{"formula": "monoclinic S4 Se2 W3", "sg": "Cm", "xc": "PBE+D3(BJ)", "formation energy [eV per atom]": -0.8}
{"formula": "cubic ordered HgTe0.75Se0.25", "sg": "P-43m", "xc": "PET-MAD-S 1.6+D3(BJ) (machine-learned potential)", "formation energy [eV per atom]": -0.2}
{"formula": "LuAuSn", "sg": "F-43m", "xc": "PBE", "formation energy [eV per atom]": -0.8}
{"formula": "spinel MnFe2O4", "sg": "Fd-3m", "xc": "PBE", "remark": "not the ground state; doubtful", "formation energy [eV per atom]": -1.2, "experiment": "formation enthalpy -1228.8 kJ/mol (cubic, 298 K)"}